First-principles data

Q: What does HSE06 give for GaN (wurtzite), Li content 8.33% and Ti content 16.7% of cation sites (zero external stress, random alloy modelled by one Ga36Ti8Li4N48 SQS) (remark: not checked against measurements)?
A: The open-circuit longitudinal sound velocity along the c axis is 7.58 km s⁻¹.

Task: estimate the r2SCAN result for AlN (wurtzite), Sr content 25% and Ge content 25% of cation sites (zero external stress, random alloy modelled by one Al24Sr12Ge12N48 SQS).
Answer: open-circuit longitudinal sound velocity along the c axis 7.55 km s⁻¹

Q: What does HSE06 give for wurtzite ZnS with Cd on 41.7% of the cation sites (stress-free, one quasi-random Zn28Cd20S48 cell) (remark: not checked against measurements)?
A: The open-circuit longitudinal sound velocity along the c axis is 5.21 km s⁻¹.

Q: What does LDA give for GaN (wurtzite), Mg content 16.7% and Sn content 16.7% of cation sites (zero external stress, random alloy modelled by one Ga32Mg8Sn8N48 SQS) (remark: not checked against measurements)?
A: The open-circuit longitudinal sound velocity along the c axis is 7.48 km s⁻¹.

Task: estimate the r²SCAN+rVV10 result for Al0.67Sc0.33N (wurtzite), Ca content 8.33% and Ti content 8.33% of cation sites (zero external stress, random alloy modelled by one Al24Sc16Ti4Ca4N48 SQS).
Answer: open-circuit longitudinal sound velocity along the c axis 8.08 km s⁻¹

Q: What does PBEsol give for wurtzite Zn0.67Mg0.33O with S on 8.33% of the anion sites (stress-free, one quasi-random Zn32Mg16O44S4 cell) (remark: not checked against measurements)?
A: The open-circuit longitudinal sound velocity along the c axis is 6.64 km s⁻¹.

Q: What does PBEsol give for AlN (wurtzite), Ca content 25% and Sn content 25% of cation sites (zero external stress, random alloy modelled by one Al24Ca12Sn12N48 SQS) (remark: the gap is narrow, which makes responses unsure)?
A: The open-circuit longitudinal sound velocity along the c axis is 7.30 km s⁻¹.

Q: What does r²SCAN+rVV10 give for ZnO (wurtzite), Na content 25% and Al content 25% of cation sites (zero external stress, random alloy modelled by one Zn24Na12Al12O48 SQS) (remark: not checked against measurements)?
A: The open-circuit longitudinal sound velocity along the c axis is 6.45 km s⁻¹.

Task: estimate the r2SCAN result for GaN (wurtzite), Sr content 25% and Ti content 25% of cation sites (zero external stress, random alloy modelled by one Ga24Sr12Ti12N48 SQS) (remark: not checked against measurements).
Answer: open-circuit longitudinal sound velocity along the c axis 6.38 km s⁻¹

Task: estimate the LDA result for GaN (wurtzite), Ca content 4.17% and Ge content 4.17% of cation sites (zero external stress, random alloy modelled by one Ga44Ca2Ge2N48 SQS) (remark: not checked against measurements).
Answer: open-circuit longitudinal sound velocity along the c axis 7.92 km s⁻¹